## Ba₂ClF₃ in P4/nmm
DFT-r2SCAN results
enthalpy of formation: -3.91 eV atom⁻¹

## BiLiTe₂ in P3m1
rev-vdW-DF2 results
crystal density: 6.04 g/cc
E_hull (compound itself excluded from the hull): 28 meV atom⁻¹